crystal, functional, remark, "Si–I distance in the transition state, breaking bond [Å]", "imaginary frequency of the transition state (magnitude, rigid slab) [cm-1]", net Bader charge on the adsorbate in the activated complex [e], E_ZPE(TS) − E_ZPE(IS) [eV]
SiClI3(ads) → SiClI2(ads) + I(ads) on Si-terminated tetragonal MoSi2(112), rev-vdW-DF2, the saddle is mainly another motion than the bond's breaking; further bonds break past the saddle, 4.20, 58, -0.85, -0.01